Computed values

Crystal & Symmetry & System & Functional & Remark & Result & observed \\
\hline
rhombohedral TaV2MoO6 & R3, no. 146 & +0.8% equibiaxial strain in (0001) & PBEsol+U & doubtful: the cells may differ in a second way, such as a distortion that only some of them made, so their differences needn't come from the stated change & magnetization M 0.50 μ_B/atom & - \\
monoclinic V9Ir & C2/m, no. 12 & - & PET-OMat-S (machine-learned potential) & without LO-TO splitting & highest-frequency Γ mode without LO–TO splitting 290 cm⁻¹ & - \\
BaSnHf2O6 & Fm-3m & - & SevenNet-l3i5 (machine-learned potential) & - & V/N 14.5 A^3/atom & - \\
cubic yttrium monocarbide (YC) & F-43m, no. 216 & - & SevenNet-l3i5 (machine-learned potential) & - & relative energy E_rel (reference: Cmcm structure) 501.6 meV/atom & - \\
tetragonal BaRuO4 & I4_1/a, no. 88 & - & MS1 & not the ground state & magnetization M 0.33 μ_B/atom & - \\
tetragonal Ni4Cu3Zn & I4/mmm, no. 139 & - & MACE-MPA-0 (machine-learned potential) & - & C44 116.8 GPa; ν_VRH 0.388; polycrystalline longitudinal sound velocity 4.813 km s⁻¹; polycrystalline shear wave velocity 2.059 km s⁻¹; Debye temperature from elastic constants 306.0 K & - \\
FeCuGa2 & P4/mmm & +1.2% uniaxial strain along [001] & DFT-LDA & doubtful: it relaxed to a cell whose proportions differ from the given one's by over 8% & magnetization M 0.00 μ_B/atom & - \\
cubic iron platinum (FePt) & Pm-3m, no. 221 & - & PET-OMat-S (machine-learned potential) & not the ground state & relative energy E_rel (reference: P4/mmm structure) 175.8 meV/atom & - \\
Cu2RhF6 & R-3 & - & r²SCAN+D3(BJ) & - & minimum optical phonon frequency ω_min at the Γ point (imaginary modes negative) -889.5 cm⁻¹ & - \\
RuCo3Ge3Si & R3 & - & PET-OMat-S (machine-learned potential) & - & formation enthalpy -0.28 eV/atom & - \\
C12H12CrO6 & R3 & at 0.5 GPa & EV93 & - & calculated band gap 3.29 eV & - \\
hexagonal Sc3YN2 & P6_3/mmc, no. 194 & +1.2% equibiaxial strain in (0001) & r2SCAN meta-GGA & - & V/N 17.2 A^3/atom & - \\
NbC & Immm & on the lattice of NbB & HISS & - & calculated band gap 0.00 eV & unstrained NbC (phase not stated): band gap 0 eV (a metal, no gap) \\
tetragonal Sr2IrPtSi2 & P-4m2, no. 115 & [100]–[001] shear strain: +3.6% & r2SCAN meta-GGA & - & nearest-neighbor distance averaged over all atoms 2.676 Å; shortest Sr–X distance (X in the first shell) 3.186 Å; largest Sr–ligand distance in the first coordination shell 3.456 Å & - \\
monoclinic Mo2TaS6 & C2/m, no. 12 & - & r²SCAN+rVV10 & - & mean distance d_avg of the 6 nearest atoms from the Mo site 2.462 Å & - \\
rhombohedral MgY2SiSe6 & R-3, no. 148 & - & SevenNet-l3i5 (machine-learned potential) & - & GH 20.20 GPa; Hill Young's modulus EH 53.50 GPa; C11 71.01 GPa; C12 37.01 GPa; C13 39.06 GPa; C33 86.46 GPa & - \\
tetragonal Cd2TeSO8 & P-4m2, no. 115 & at p = 1 GPa & r2SCAN meta-GGA & doubtful: the cell may not be fully relaxed & me* 0.51 m_e & - \\
monoclinic Ni2Co2PtAl5 & C2/m, no. 12 & - & PET-OMat-S (machine-learned potential) & - & minimum optical phonon frequency ω_min at the Γ point (imaginary modes negative) 92.62 cm⁻¹ & - \\
triclinic ordered SnS1.5Se0.5 & P-1, no. 2 & -3.6% equibiaxial strain in (001) & r²SCAN+D3(BJ) & - & V/N 22.8 A^3/atom & - \\
Y6In2CN & P4/mmm & - & HSE06 hybrid DFT & doubtful: it includes the strain energy of another functional's geometry & formation enthalpy -0.94 eV/atom & - \\
tetragonal Sc5Ir4Pd & P4/mmm, no. 123 & - & PBEsol+DMFT & - & highest long-lived on-site d-electron moment in the paramagnetic (PM) phase 0.011 μB; largest equal-time local magnetic moment of any d shell 0.728 μB; quasiparticle mass enhancement factor m*/mb 1.003 & - \\
PbCdSTe & R3m & -1.5% biaxial strain in the (0001) plane & DFT (PBEsol) & - & V/N 25.8 A^3/atom & - \\
monoclinic ordered MoS0.25Se0.75Te & Cm, no. 8 & - & rev-vdW-DF2 & - & me* 0.59 m_e & - \\
TaTiRu2 & P4/mmm & - & DFT-LDA & - & formation enthalpy -0.52 eV/atom & - \\
rhombohedral ordered Hg0.4Zn0.6Se0.6Te0.4 & R3m, no. 160 & - & DFT (PBEsol) & - & formation enthalpy -0.35 eV/atom & - \\
Ti3MoMn4 & Fmmm & - & SevenNet-0 (machine-learned potential) & - & minimum optical phonon frequency ω_min at the Γ point (imaginary modes negative) 65.87 cm⁻¹ & - \\
AgAuGa8 & C222 & - & MACE-MPA-0 (machine-learned potential) & doubtful: it relaxed to a cell whose proportions differ from the given one's by over 8% & V/N 19.3 A^3/atom & - \\
monoclinic Sc2In2P3F3 & C2, no. 5 & - & PBEsol0 & - & median optical excitation energy 4.980 eV & - \\
monoclinic TiVRh & P2/c, no. 13 & +3% equibiaxial strain in (001) & HSE06 hybrid DFT & - & V/N 14.7 A^3/atom & - \\
tetragonal Ba2Ca4TiO8 & I4/mmm, no. 139 & - & r2SCAN meta-GGA & - & V/N 16.5 A^3/atom & - \\
Cs2K4I5Br & Amm2 & +3.6% shear strain between [001] and [010] & DFT (PBEsol) & - & calculated band gap 3.76 eV & - \\
tetragonal Rb3SiH7 & P4/mbm, no. 127 & - & rSCAN & - & calculated band gap 3.11 eV & - \\